[r2SCAN] La2Ir4AsP3 in P-4m2, Sn substituting for As, 1 in 4: density of states within about 0.4 eV of the Fermi energy = 0.459 states/eV per atom
[HSE06] Rh8ZrSb2 in #71, neutral Zr_i defect, 33-atom simulation cell (remark: doubtful: the average over energy may be far from the value at the Fermi level itself, and can even change the other way): density of states within about 0.4 eV of the Fermi energy = 0.534 states/eV per atom
[PBEsol] Al4Ga4Fe4Sc in #139, neutral V_Fe defect, 26-atom simulation cell: density of states within about 0.4 eV of the Fermi energy = 0.597 states/eV per atom, spin polarization ratio near the Fermi energy = -20.74 %, total spin magnetic moment of the cell = 8.297 μ_B, max. atomic spin moment m_s = 1.647 μ_B
[r2SCAN] Al3LaGe2 in #194, neutral H_i defect, 48-atom simulation cell: density of states within about 0.4 eV of the Fermi energy = 0.376 states/eV per atom